Relaxed structures from a DFT study of Ge on P's site at the P core of the 90° Shockley partial in InP (F-43m)

They can include metastable forms and reference structures, such as a clean host or a free molecule. Learned potentials proposed many of the starting structures, and made any amorphous part.

The defect in the dipole's cell (GeIn288P287, net moment 1 μB), relaxed in r2SCAN:
576
Lattice="20.4103 -20.5032 0.021 22.9027 20.5032 -0.0398 0 0 16.707" pbc="T T T"
P 11.417 -10.669 0.021
P 21.137 -7.263 0.002
P 28.298 -7.273 0.003
In 8.952 -6.376 0.015
In 23.548 -6.398 0.001
In 30.699 -6.437 0.026
P 30.785 -3.888 0.014
P 37.688 -3.927 -0.006
P 8.855 -3.816 0.015
P 23.695 -3.838 -0.004
In 3.965 -2.982 0.004
In 18.929 -2.991 -0.002
P 19.351 -0.454 -0.007
In 8.181 0.42 0.042
P 36.865 2.924 -0.012
P 22.07 2.989 -0.01
In 17.377 3.901 -0.006
In 24.492 3.864 -0.013
P 17.44 6.441 0.004
P 24.599 6.42 -0.006
P 31.879 6.373 0.033
In 34.307 7.247 -0.008
In 19.832 7.284 -0.005
In 27.022 7.264 -0.001
P 12.649 9.793 -0.012
P 19.841 9.833 0.003
P 27.053 9.827 -0.007
In 15.044 10.631 0.033
In 22.236 10.695 -0.01
In 29.472 10.685 0.005
P 29.44 13.249 -0.016
P 22.183 13.252 -0.016
In 17.386 14.034 -0.007
In 24.586 14.105 -0.023
P 3.553 -0.44 0.055
In 31.879 3.789 0.098
P 15.005 13.171 0.088
In 14.549 0.601 0.187
In 33.185 -3.066 0.261
Ge 33.901 -0.61 0.917
In 12.033 0.604 1.483
P 36.116 -0.627 1.792
P 12.749 -3.725 1.934
In 12.671 -6.308 2.031
P 30.017 -0.485 2.036
In 25.387 0.444 1.989
In 40.851 0.44 2.035
P 11.423 3.046 2.017
In 6.753 3.901 2.033
In 9.063 7.288 2.031
In 23.223 17.511 2.046
P 22.858 20.059 2.041
P 17.62 -17.512 2.085
In 20.027 -16.652 2.091
P 19.911 -14.096 2.091
P 27.083 -14.059 2.069
In 15.023 -13.274 2.096
In 22.315 -13.241 2.09
P 15.036 -10.69 2.092
P 22.285 -10.684 2.088
P 29.449 -10.678 2.078
In 31.86 -9.894 2.09
In 10.214 -9.77 2.114
In 17.461 -9.829 2.094
In 24.683 -9.82 2.089
P 31.849 -7.362 2.095
P 17.517 -7.26 2.099
P 24.72 -7.266 2.087
P 10.231 -7.181 2.101
In 19.944 -6.408 2.092
In 27.121 -6.418 2.085
P 27.227 -3.863 2.077
P 5.223 -3.817 2.104
P 20.097 -3.847 2.097
In 36.524 -3.132 2.111
In 22.524 -2.97 2.08
In 29.626 -3.026 2.085
In 7.645 -2.926 2.139
In 15.274 -2.942 2.06
P 15.879 -0.446 2.119
P 22.939 -0.429 2.057
In 4.783 0.435 2.128
In 18.263 0.433 2.102
P 4.393 2.979 2.07
P 18.502 2.985 2.083
P 25.709 2.992 2.062
In 35.521 3.701 2.08
In 28.171 3.82 2.071
In 20.9 3.856 2.082
In 13.786 3.951 2.053
P 35.506 6.31 2.067
P 21.004 6.411 2.085
P 28.243 6.391 2.081
P 13.841 6.479 2.084
In 30.677 7.242 2.128
In 16.248 7.266 2.094
In 23.406 7.281 2.083
P 16.247 9.807 2.116
P 23.436 9.84 2.081
P 30.703 9.825 2.094
In 18.636 10.667 2.092
In 25.847 10.697 2.08
P 18.584 13.216 2.091
P 25.812 13.259 2.07
In 20.968 14.09 2.074
In 28.226 14.124 2.074
P 20.838 16.644 2.054
In 34.233 -6.536 2.231
P 7.242 -0.383 2.252
P 33.008 2.907 2.252
P 34.172 -4.016 2.396
In 32.348 0.4 2.7
P 12.318 -0.429 3.874
In 37.117 0.413 3.973
In 11.633 -2.902 4.091
P 26.416 -0.439 4.141
P 39.601 -0.437 4.075
In 28.802 0.43 4.058
P 14.923 2.979 4.123
P 36.851 2.962 4.146
P 7.882 3.107 4.143
In 39.281 3.833 4.127
In 10.268 3.955 4.116
P 10.258 6.489 4.122
P 24.44 16.649 4.139
In 19.642 17.526 4.136
P 21.228 -17.518 4.178
In 23.623 -16.655 4.18
P 16.276 -14.107 4.178
P 23.506 -14.103 4.178
In 18.693 -13.25 4.177
In 25.899 -13.245 4.173
P 11.42 -10.681 4.193
P 18.676 -10.689 4.177
P 25.855 -10.696 4.175
In 28.252 -9.864 4.169
In 13.833 -9.775 4.171
In 21.089 -9.833 4.176
P 21.139 -7.274 4.176
P 28.251 -7.326 4.175
P 13.861 -7.187 4.152
In 30.664 -6.58 4.184
In 16.311 -6.372 4.182
In 23.544 -6.404 4.173
In 9.029 -6.25 4.192
P 30.637 -4.06 4.164
P 37.713 -3.914 4.21
P 16.429 -3.805 4.19
P 23.682 -3.848 4.169
P 9.063 -3.64 4.196
In 3.939 -2.992 4.181
In 18.898 -2.971 4.178
In 26.09 -2.987 4.162
P 3.551 -0.447 4.174
P 19.345 -0.437 4.227
In 1.14 0.435 4.15
In 14.716 0.414 4.202
In 21.782 0.437 4.172
P 22.083 2.987 4.164
P 29.351 2.95 4.19
In 17.315 3.838 4.164
In 24.505 3.855 4.153
P 17.409 6.392 4.181
P 24.615 6.419 4.164
P 31.872 6.37 4.247
In 34.309 7.231 4.159
In 12.656 7.297 4.171
In 19.806 7.253 4.172
In 27.036 7.279 4.164
P 12.643 9.83 4.176
P 19.828 9.807 4.176
P 27.078 9.85 4.163
In 15.056 10.612 4.215
In 22.223 10.68 4.169
In 29.5 10.731 4.173
P 22.175 13.236 4.161
P 29.507 13.314 4.157
In 17.398 14.041 4.192
In 24.575 14.094 4.155
In 31.847 3.789 4.329
P 15.034 13.143 4.27
In 8.353 0.596 4.37
In 32.931 -3.113 4.461
P 32.212 -0.633 5.16
In 10.869 0.601 5.675
P 30.135 -0.632 5.977
P 36.13 -0.495 6.128
In 29.58 -3.13 6.243
In 40.839 0.434 6.153
P 11.431 3.049 6.18
In 20.891 3.842 6.249
In 13.823 3.871 6.223
In 28.126 3.857 6.246
P 13.836 6.421 6.242
In 9.067 7.288 6.223
P 25.804 13.244 6.241
In 20.975 14.094 6.249
In 28.216 14.104 6.238
P 20.842 16.651 6.227
In 23.227 17.521 6.228
P 22.871 20.073 6.198
P 17.603 -17.517 6.26
In 20.017 -16.66 6.266
P 19.902 -14.102 6.269
P 27.085 -14.061 6.274
In 15.068 -13.229 6.266
In 22.309 -13.249 6.268
P 15.052 -10.659 6.256
P 22.277 -10.691 6.268
P 29.452 -10.673 6.261
In 31.857 -9.866 6.288
In 10.216 -9.774 6.28
In 17.477 -9.819 6.263
In 24.676 -9.828 6.261
P 17.528 -7.257 6.257
P 24.706 -7.276 6.264
P 31.847 -7.33 6.297
P 10.231 -7.184 6.277
In 19.952 -6.407 6.262
In 27.109 -6.449 6.266
In 12.67 -6.311 6.263
P 20.1 -3.85 6.257
P 27.184 -3.898 6.264
P 5.205 -3.843 6.26
P 12.74 -3.722 6.269
In 22.525 -2.979 6.259
In 36.506 -3.043 6.269
In 7.618 -2.938 6.262
In 15.246 -2.923 6.301
P 7.022 -0.439 6.314
P 22.929 -0.438 6.265
In 4.642 0.437 6.287
In 18.12 0.433 6.306
In 25.337 0.462 6.255
P 4.386 2.989 6.254
P 18.482 2.975 6.255
P 25.682 3.005 6.256
In 35.641 3.836 6.271
In 6.756 3.896 6.259
P 20.999 6.401 6.258
P 28.228 6.419 6.264
P 35.555 6.4 6.251
In 16.234 7.248 6.273
In 23.404 7.268 6.25
In 30.659 7.274 6.308
P 16.246 9.792 6.301
P 23.434 9.828 6.254
P 30.697 9.848 6.271
In 18.638 10.648 6.267
In 25.844 10.683 6.25
P 18.599 13.196 6.27
In 34.24 -6.518 6.362
P 15.653 -0.383 6.417
P 33.219 2.941 6.422
P 34.187 -3.976 6.472
In 33.84 0.456 6.817
P 10.573 -0.446 8.05
In 29.111 0.435 8.201
In 37.359 0.397 8.165
In 25.895 -13.198 8.348
In 28.279 -9.813 8.347
P 13.893 -7.234 8.329
P 37.693 -3.927 8.349
P 16.48 -3.846 8.348
In 26.099 -2.959 8.346
In 11.275 -2.922 8.263
P 19.347 -0.455 8.349
P 39.754 -0.453 8.279
P 26.621 -0.429 8.267
In 21.754 0.442 8.336
P 36.878 2.933 8.344
P 7.934 2.989 8.325
P 22.066 2.989 8.344
P 29.385 2.978 8.312
P 14.992 3.109 8.338
In 39.29 3.848 8.323
In 10.291 3.908 8.28
In 17.378 3.897 8.347
In 24.486 3.867 8.342
P 10.256 6.45 8.303
P 24.596 6.422 8.347
In 34.305 7.243 8.343
In 12.658 7.26 8.328
In 19.834 7.281 8.349
P 12.65 9.797 8.34
P 27.051 9.83 8.346
In 22.239 10.693 8.344
P 22.187 13.25 8.338
P 29.439 13.254 8.337
In 17.393 14.031 8.348
In 24.59 14.104 8.331
P 24.462 16.661 8.315
In 19.639 17.494 8.32
P 21.224 -17.519 8.355
In 23.617 -16.653 8.361
P 16.278 -14.093 8.36
P 23.513 -14.095 8.356
In 18.697 -13.24 8.359
P 11.415 -10.672 8.374
P 18.674 -10.678 8.357
P 25.875 -10.65 8.35
In 13.841 -9.807 8.352
In 21.088 -9.824 8.356
P 21.136 -7.263 8.356
P 28.306 -7.261 8.355
In 8.952 -6.375 8.367
In 16.333 -6.403 8.351
In 23.547 -6.399 8.354
In 30.708 -6.426 8.377
P 30.785 -3.863 8.365
P 8.855 -3.815 8.368
P 23.69 -3.838 8.351
In 3.968 -2.981 8.358
In 18.927 -2.992 8.353
P 3.56 -0.438 8.41
In 1.128 0.432 8.352
In 8.183 0.422 8.395
P 17.442 6.437 8.358
P 31.878 6.361 8.387
In 27.017 7.268 8.353
P 19.844 9.83 8.358
In 15.044 10.635 8.384
In 29.468 10.691 8.358
P 15.007 13.18 8.438
In 14.55 0.6 8.54
In 31.868 3.776 8.456
In 33.192 -3.082 8.635
P 33.939 -0.61 9.257
In 12.032 0.605 9.839
P 36.012 -0.627 10.099
P 12.749 -3.725 10.287
P 17.628 -17.507 10.44
In 20.035 -16.647 10.445
P 19.913 -14.093 10.444
P 27.085 -14.056 10.422
In 22.317 -13.238 10.443
P 15.035 -10.69 10.446
P 22.287 -10.682 10.441
P 29.45 -10.674 10.432
In 31.862 -9.891 10.443
In 17.462 -9.829 10.448
In 24.686 -9.818 10.442
P 31.847 -7.357 10.448
P 24.723 -7.264 10.44
In 19.944 -6.408 10.446
In 27.124 -6.418 10.44
In 12.671 -6.309 10.385
P 27.228 -3.861 10.43
In 22.523 -2.969 10.436
In 15.273 -2.942 10.414
P 30.045 -0.495 10.36
P 22.935 -0.428 10.415
In 25.38 0.447 10.352
In 40.859 0.447 10.387
P 4.395 2.98 10.424
P 11.424 3.047 10.37
P 18.501 2.984 10.438
P 25.703 2.995 10.417
In 35.541 3.71 10.432
In 28.162 3.825 10.426
In 6.754 3.903 10.386
In 20.899 3.856 10.437
In 13.787 3.951 10.406
P 35.505 6.313 10.42
P 21.004 6.411 10.44
P 28.239 6.395 10.433
P 13.841 6.48 10.436
In 9.065 7.291 10.385
In 16.249 7.265 10.445
In 23.405 7.281 10.439
P 23.437 9.84 10.436
P 30.701 9.83 10.443
In 18.638 10.666 10.446
In 25.847 10.698 10.435
P 18.588 13.216 10.446
P 25.813 13.26 10.425
In 20.972 14.088 10.428
In 28.227 14.126 10.429
P 20.842 16.643 10.41
In 23.227 17.511 10.4
P 22.861 20.059 10.393
In 15.026 -13.273 10.45
In 10.214 -9.769 10.466
P 17.517 -7.26 10.453
P 10.231 -7.18 10.454
P 5.225 -3.816 10.458
P 20.096 -3.847 10.452
In 36.516 -3.141 10.456
In 29.628 -3.035 10.45
In 7.647 -2.925 10.493
P 15.876 -0.446 10.473
In 4.789 0.437 10.482
In 18.261 0.433 10.458
In 30.672 7.248 10.475
P 16.249 9.806 10.463
In 34.229 -6.532 10.575
P 7.247 -0.382 10.606
P 33.027 2.885 10.593
P 34.165 -3.997 10.76
In 32.353 0.411 11.011
P 12.318 -0.429 12.229
In 11.633 -2.902 12.445
P 39.585 -0.437 12.404
In 28.837 0.426 12.402
In 37.094 0.414 12.361
P 21.23 -17.517 12.533
In 23.625 -16.654 12.535
P 16.276 -14.106 12.532
P 23.507 -14.102 12.532
In 18.694 -13.249 12.531
In 25.899 -13.244 12.527
P 11.42 -10.679 12.546
P 18.677 -10.688 12.53
P 25.855 -10.695 12.528
In 28.252 -9.864 12.524
In 13.833 -9.773 12.525
In 21.09 -9.832 12.53
P 21.141 -7.272 12.529
P 28.252 -7.325 12.529
P 13.861 -7.186 12.505
In 30.667 -6.583 12.544
In 16.311 -6.371 12.536
In 23.547 -6.402 12.526
In 9.029 -6.25 12.546
P 30.648 -4.062 12.521
P 16.429 -3.804 12.545
P 23.688 -3.846 12.522
In 3.94 -2.993 12.535
In 18.898 -2.971 12.533
In 26.097 -2.984 12.518
P 3.555 -0.447 12.525
P 26.444 -0.437 12.486
In 1.146 0.437 12.501
In 21.78 0.438 12.53
P 14.923 2.98 12.477
P 22.082 2.988 12.52
P 29.355 2.951 12.533
P 36.851 2.964 12.499
P 7.882 3.107 12.497
In 17.315 3.839 12.519
In 39.285 3.834 12.481
In 24.504 3.857 12.51
In 10.269 3.954 12.47
P 17.409 6.393 12.534
P 24.614 6.42 12.519
P 10.258 6.489 12.475
In 34.309 7.234 12.515
In 12.656 7.296 12.523
In 19.805 7.254 12.527
In 27.035 7.28 12.52
P 12.643 9.83 12.528
P 19.828 9.807 12.53
P 27.079 9.85 12.517
In 22.224 10.679 12.524
In 29.5 10.732 12.526
P 22.176 13.236 12.516
P 29.507 13.315 12.51
In 17.395 14.049 12.541
In 24.576 14.093 12.51
P 24.442 16.649 12.493
In 19.637 17.525 12.487
P 37.703 -3.902 12.56
P 9.064 -3.64 12.55
P 19.343 -0.436 12.583
In 14.716 0.415 12.557
P 31.872 6.374 12.582
In 15.056 10.61 12.56
P 15.034 13.142 12.608
In 8.354 0.596 12.725
In 31.847 3.798 12.667
In 32.937 -3.112 12.851
P 32.273 -0.616 13.478
In 10.869 0.6 14.03
P 30.189 -0.632 14.305
P 36.1 -0.497 14.482
In 40.835 0.433 14.493
P 11.432 3.049 14.534
P 22.869 20.073 14.54
P 17.6 -17.518 14.613
In 20.014 -16.661 14.619
P 19.902 -14.103 14.623
P 27.083 -14.064 14.627
In 15.07 -13.225 14.621
In 22.308 -13.249 14.622
P 15.054 -10.655 14.609
P 22.277 -10.691 14.621
P 29.448 -10.679 14.615
In 31.853 -9.876 14.643
In 10.217 -9.773 14.634
In 17.479 -9.817 14.617
In 24.676 -9.827 14.614
P 17.53 -7.255 14.61
P 24.709 -7.274 14.617
P 10.231 -7.184 14.631
In 19.955 -6.406 14.615
In 27.112 -6.445 14.621
In 12.67 -6.31 14.617
P 27.196 -3.893 14.616
P 5.205 -3.845 14.615
P 20.104 -3.849 14.609
P 12.74 -3.721 14.623
In 29.598 -3.13 14.605
In 22.53 -2.977 14.612
In 36.487 -3.037 14.628
In 7.618 -2.938 14.617
P 22.941 -0.437 14.615
In 4.64 0.435 14.642
In 25.355 0.459 14.603
P 4.385 2.987 14.608
P 18.482 2.977 14.61
P 25.688 3.004 14.607
In 20.891 3.843 14.605
In 35.631 3.842 14.626
In 6.755 3.894 14.613
In 13.823 3.872 14.577
In 28.133 3.852 14.599
P 13.835 6.421 14.595
P 20.999 6.402 14.612
P 28.232 6.415 14.614
P 35.558 6.408 14.605
In 9.065 7.283 14.576
In 16.233 7.251 14.625
In 23.405 7.268 14.606
P 23.434 9.828 14.609
P 30.698 9.846 14.621
In 18.635 10.652 14.619
In 25.845 10.682 14.605
P 18.593 13.2 14.619
P 25.804 13.243 14.596
In 20.971 14.095 14.601
In 28.217 14.103 14.593
P 20.837 16.652 14.578
In 23.223 17.521 14.578
P 31.843 -7.343 14.654
In 34.241 -6.545 14.71
In 15.246 -2.922 14.655
P 7.02 -0.44 14.667
In 18.119 0.434 14.661
P 33.201 2.984 14.741
In 30.663 7.271 14.656
P 16.242 9.795 14.651
P 34.189 -4.022 14.827
P 15.653 -0.382 14.772
In 33.81 0.513 15.227
P 10.571 -0.446 16.404
In 37.364 0.38 16.52
In 11.274 -2.922 16.617
P 39.769 -0.452 16.617
P 26.641 -0.431 16.613
In 29.145 0.433 16.556
In 10.29 3.906 16.634
P 21.22 -17.521 16.708
In 23.613 -16.656 16.714
P 16.277 -14.097 16.713
P 23.509 -14.099 16.71
In 18.694 -13.242 16.713
In 25.891 -13.202 16.701
P 18.674 -10.679 16.711
P 25.87 -10.656 16.704
In 13.842 -9.805 16.706
In 21.088 -9.824 16.709
In 28.273 -9.821 16.701
P 13.894 -7.232 16.682
In 16.335 -6.401 16.704
P 16.482 -3.845 16.701
In 26.105 -2.959 16.698
In 1.119 0.429 16.703
In 21.761 0.442 16.685
P 7.933 2.987 16.678
P 29.396 2.979 16.662
P 14.992 3.109 16.691
In 39.273 3.841 16.676
P 10.255 6.447 16.657
In 12.656 7.257 16.683
P 24.458 16.662 16.666
In 19.631 17.496 16.67
